Simulation summary

GW (G0W0 from PBE) run on hexagonal Be₂YN₂Cl (space group P6̄m2), +1.6% biaxial strain in the (0001) plane, other dimensions held finished: computed Eg^dir = 3.229 eV
r²SCAN run on chalcopyrite cadmium tin diarsenide finished: bulk modulus K = 56 GPa
SevenNet-0 (machine-learned potential) run on rhombohedral Cu₃TeS₃Cl (space group R3m), +0.8% biaxial strain in the (0001) plane finished: strain energy Es = 0.163 meV per atom, half-trace of the in-plane stress tensor (compression negative) = 0.221 GPa
GGA-PBE run on trigonal Sn₂SbI (space group P3m1) finished: E_f = -0.17 eV atom⁻¹
GGA-PBE run on orthorhombic TaMo (space group Cmmm) finished: volume per atom = 16.9 A^3/atom
GGA-PBE run on tetragonal ordered GeZr₀.₅Ti₀.₅O₃ (space group P4/mmm) finished: average electron effective mass = 0.27 m_e
vdW-DF-cx run on cubic CaZrO3 (space group Pm-3m), started as Pm-3m finished: computed bandgap = 3.21 eV
GGA-PBE run on tetragonal InAl₂ (space group I4/mmm) finished: volume per atom = 20.2 A^3/atom